Calculated properties

At the a mean-field microkinetic model on rev-vdW-DF2 (worse than guessing on published processes) level, thermal ALD of Rh on Rh(111) from Rh(EtCp)(cod), then O3 (doses: 10 Pa for 2 s then 100 Pa for 10 s, with 5 s purges, cod: 1,5-cyclooctadiene) (remark: this model missed its lab check; the model has no sink for the precursor's carbon, so any that stays limits growth; no sign that the precursor is stable; rests on which adsorbates are assumed to crowd each other; the precursor may go on decomposing, so the real window may end far lower; the film may be impure) shows a highest temperature of the ALD window (scanned from 50 to 400 °C) of 400 °C.

At the a mean-field microkinetic model on RPBE//rev-vdW-DF2 (worse than guessing on published processes) level, thermal atomic layer deposition of Ru on Ru(0001) using [RuCl2(CO)3]2, CH3CH2I and H2, pulsed in that order (doses: 10 Pa for 2 s then 100 Pa for 10 s then 100 Pa for 10 s, with 5 s purges) (remark: this model missed its lab check; the model has no sink for the precursor's carbon, so any that stays limits growth; no sign that the precursor is stable) shows a highest temperature of the ALD window (scanned from 50 to 400 °C) of 375 °C.

According to a mean-field microkinetic model on r²SCAN+rVV10//rev-vdW-DF2 (worse than guessing on published processes), thermal Ir ALD on Ir(111) (Ir(Me-amd)(CO)2 + H2O2) (doses: 10 Pa for 2 s then 100 Pa for 10 s, with 5 s purges, Me-amd: N,N'-dimethylacetamidinate) (remark: this model missed its lab check; the model has no sink for the precursor's carbon, so any that stays limits growth; no sign that the precursor is stable) has a highest temperature of the ALD window (scanned from 50 to 400 °C) of 350 °C.